DFT results

According to TASK, V_O–2H complex near the interface of a-HfO₂ on a-SiO₂ (within non-crystalline HfO₂, 2.0 Å from interface no. 1) (remark: one site in one model; shallow levels aren't counted; the passivant doesn't stay bonded at the defect; the defect moves or rebonds away from this site) has a lowest-formation-energy charge state with the Fermi level at the valence band edge of amorphous HfO₂ of 4 e and a stable charge state at the CBM of amorphous HfO₂ of 0.00 e.